{"compound": "freestanding (100)-oriented tetragonal ZrO2 (P42/nmc) thin film with a thickness of 8 cation layers", "system": "top and bottom surfaces each with 2 H2O added per 37 Å², Miller indices of the 3.6 × 3.6 × 5.2 Å cell", "method": "r²SCAN+rVV10", "remark": "not checked against measurements", "energy above the monoclinic bulk (space group P21/c), with H2O referenced to the free molecule at 0 K [meV per cation]": 152.5, "energy of the uncleaved crystal above the bulk monoclinic phase (space group P21/c) [meV per cation]": 60.9}
{"compound": "freestanding (101)-oriented tetragonal Hf0.5Zr0.5O2 (P42/nmc) thin film with a thickness of 5 cation layers", "system": "Miller indices referred to a 3.6 × 3.6 × 5.2 Å cell, alternating Hf and Zr planes, 5 H2O adsorbed per 45 Å² cell on each surface", "method": "one-shot HSE06 on r²SCAN+rVV10 orbitals and geometries", "remark": "not checked against measurements", "energy above the monoclinic bulk (space group P21/c), with H2O referenced to the free molecule at 0 K [meV per cation]": 19.2, "energy of the uncleaved crystal above the bulk monoclinic phase (space group P21/c) [meV per cation]": 125.9}
{"compound": "freestanding HfO2 membrane with (100) faces and 6 cation layers, derived from the polar oIII polymorph (Pca2_1)", "system": "c-axis polarization, 4 H2O added to each side of the slab, in-plane cell area 25 Å²", "method": "one-shot HSE06 on r²SCAN+rVV10 orbitals and geometries", "remark": "not checked against measurements", "energy above the monoclinic bulk (space group P21/c), with H2O referenced to the free molecule at 0 K [meV per cation]": -117.2, "energy of the uncleaved crystal above the bulk monoclinic phase (space group P21/c) [meV per cation]": 71.9}